First-principles data

CaScAu4, (110) film, about 10 Å thick, with Pd for the outermost Au
functional: vdW-DF
remark: doubtful
density of states within about 0.2 eV of the Fermi energy: 0.424 states/eV per atom

Y3Pd2(100) surface (space group P4/mbm, no. 127), slab thickness = 3.8 Å
functional: HISS
density of states within about 0.2 eV of the Fermi energy: 0.871 states/eV per atom

Y3Pt2Ga4(110) surface (space group C2/m, no. 12), slab thickness = 7.9 Å
functional: r2SCAN
density of states within about 0.2 eV of the Fermi energy: 0.565 states/eV per atom

Zr2VTe4(110) surface (space group C2/m, no. 12), slab thickness = 11.2 Å
functional: BEEF-vdW
density of states within about 0.2 eV of the Fermi energy: 0.535 states/eV per atom
spin polarization near EF: 27.35 %
maximum local spin moment: 2.497 μB

RuNiSi, film, in (001) orientation,, thickness ≈ 10 Å, indices referred to the ordered cell, Pd substituted for the outermost Ni
functional: r2SCAN
density of states within about 0.2 eV of the Fermi energy: 0.801 states/eV per atom

Ba2Pt6AlP(11-20) surface (space group R-3m, no. 166), slab thickness = 13.1 Å
functional: r2SCAN
density of states within about 0.2 eV of the Fermi energy: 0.410 states/eV per atom

Sc3BiTe2(001) surface (space group Immm, no. 71), slab thickness = 12.4 Å
functional: optB86b-vdW
density of states within about 0.2 eV of the Fermi energy: 0.863 states/eV per atom

Nb5Te4(110) surface (space group I4/m, no. 87), slab thickness = 14.5 Å
functional: r2SCAN+SOC
density of states within about 0.2 eV of the Fermi energy: 0.510 states/eV per atom